Computed values

C_O with added H near the a-SiO2/a-InGaZnO4 interface (distance from interface 1 into the amorphous SiO2: 1.2 Å) was studied in r²SCAN (remark: one site in one model; includes a wider rearrangement of the stack; an unsure charge correction; the passivant doesn't stay bonded at the defect; not checked against measurements), where its binding energy (positive if bound) relative to a free H atom (Fermi level at mid-gap of amorphous InGaZnO4) equals 3.26 eV.

Within r²SCAN, O on C's site with added H near the interface of nitrided SiO2 on the polar faces of 4H-SiC (0.9 Å into 4H-SiC from interface 1, Si face (0001) of 4H-SiC against nitrided SiO2) (remark: one site in one model; not checked against measurements) is found to have a binding energy (positive if bound) relative to a free H atom (charge +2 before and after) of 1.48 eV, a binding energy (positive if bound) relative to a free H atom (charge +1 before and after) of 2.75 eV, a binding energy (positive if bound) relative to a free H atom (charge 0 before and after) of 2.22 eV, a binding energy (positive if bound) relative to a free H atom (Fermi level at the VBM of 4H-SiC) of 1.99 eV, a binding energy (positive if bound) relative to a free H atom (Fermi level at mid-gap of 4H-SiC) of 2.63 eV and a binding energy (positive if bound) relative to a free H atom (Fermi level at the CBM of 4H-SiC) of 2.52 eV.